DFT results

DFT (PBEsol) predicts that V$_{6}$MoFe in Pm$\bar{3}$, No. 200 has a V/N of 12.9 Å³ per atom.
SCAN gives LiYCu2P2 in P-3m1 a density of states N(E) averaged over approximately E$_{F}$ ± 0.4 eV of 0.072 states/eV per atom.
r2SCAN meta-GGA predicts that Zr4CoIr in I422 has a V/N of 19.5 Å³ per atom.
HSE06 hybrid DFT predicts that PdAu in Fd-3m (2 + 2 superlattice) has a theoretical band gap E$_{g}$ of 0.00 eV.
r2SCAN+D3(BJ) gives ordered Zr0.5Ti0.5Te0.25S0.25Se1.5 in Pm, #6 (superlattice period 2 + 2) a V/N of 24.5 Å³ per atom.
PBEsol+DMFT gives YNiCuCd in R3m, No. 160 a theoretical band gap E$_{g}$ of 0.00 eV.
r2SCAN meta-GGA predicts that TaNbMn$_{2}$Ni$_{4}$ in P4/mmm, No. 123 (1:1 superlattice) has a density of states N(E) averaged over approximately E$_{F}$ ± 0.4 eV of 0.657 states/eV per atom, a near-E$_{F}$ spin polarization of -48.71 % and a maximum local spin moment of 3.047 Bohr magnetons.
DFT (PBEsol) gives TiNb in P-6m2 (3 + 3 superlattice) a theoretical band gap E$_{g}$ of 0.00 eV.
r2SCAN meta-GGA predicts that NiSnBiSb in Pm, No. 6 (1:1 superlattice) has a V/N of 29.5 Å³ per atom.
r2SCAN meta-GGA gives Pt$_{2}$Cu$_{3}$Au$_{3}$ in P2/m, No. 10 (1:1 superlattice) a V/N of 14.8 Å³ per atom.
DFT-LDA predicts that NaInAs in C2/m, No. 12 (remark: doubtful: it includes the strain energy of another functional's geometry) has an enthalpy of formation of -0.36 eV/atom.
SevenNet-0 (machine-learned potential) predicts that Hf2Ti3Rh in R-3m has an enthalpy of formation of -0.34 eV/atom.
SevenNet-l3i5 (machine-learned potential) gives Mg$_{4}$La$_{6}$GaSn in Cmmm, No. 65 (1:1 superlattice) an arithmetic mean of the Voigt and Reuss shear moduli of 9.13 GPa, a Hill-averaged Young's modulus of 25.31 GPa, a Poisson's ratio from the Hill-averaged bulk and shear moduli of 0.385, a polycrystalline longitudinal sound velocity of 3.109 km/s, a polycrystalline transverse sound velocity of 1.342 km/s and a Θ$_{D}$ (elastic) of 144.4 K.
optB86b-vdW gives MgHf2C in R-3m a density of states N(E) averaged over approximately E$_{F}$ ± 0.4 eV of 0.459 states/eV per atom.
DFT (PBEsol) predicts that Ca$_{2}$Pt$_{2}$Cd in Immm, No. 71 has an enthalpy of formation of -0.78 eV/atom.
r2SCAN meta-GGA gives ordered TiSi$_{0.5}$Ge$_{0.5}$ in Pmc2$_{1}$, No. 26 (1:1 superlattice) a density of states N(E) averaged over approximately E$_{F}$ ± 0.4 eV of 0.383 states/eV per atom.
OFR2 gives Hg$_{2}$BiSbAs$_{2}$ in Pm, No. 6 (1:1 superlattice) (remark: doubtful: it includes the strain energy of another functional's geometry) an enthalpy of formation of 0.07 eV/atom.
r2SCAN+D3(BJ) gives silicon diselenide in Ibam, No. 72 (remark: doubtful: it relaxed to a cell whose proportions differ from the given one's by over 8%) an arithmetic mean of the Voigt and Reuss shear moduli of 6.41 GPa, a Hill-averaged Young's modulus of 16.78 GPa and a Poisson's ratio from the Hill-averaged bulk and shear moduli of 0.310.
BEEF-vdW gives Li$_{2}$Nb$_{2}$FeRuPb$_{2}$ in P$\bar{4}$m2, No. 115 (2:2 superlattice) (remark: doubtful: it includes the strain energy of another functional's geometry) an enthalpy of formation of 0.06 eV/atom.
SevenNet-0 (machine-learned potential) predicts that ordered Si$_{0.5}$Ge$_{0.5}$ in P2$_{1}$, No. 4 (4:4 superlattice) has a V/N of 20.2 Å³ per atom.
MS-PBEl predicts that Mg2CoRhGa3 in Cm (1 + 1 superlattice) has a density of states N(E) averaged over approximately E$_{F}$ ± 0.4 eV of 0.461 states/eV per atom.
r2SCAN meta-GGA gives PdAuIn3 in P2/m (1 + 1 superlattice) a mean Pd–neighbor distance (11 nearest neighbors) of 2.943 Å and a mean Au–neighbor distance (11 nearest neighbors) of 3.001 Å.
DFT-LDA gives Rb$_{6}$TeSe$_{5}$ in P31m, No. 157 a V/N of 35.9 Å³ per atom.
DFT-LDA predicts that Ti2TaMoGeSi in P4mm (1 + 1 superlattice) (remark: doubtful: it includes the strain energy of another functional's geometry) has an enthalpy of formation of -0.44 eV/atom.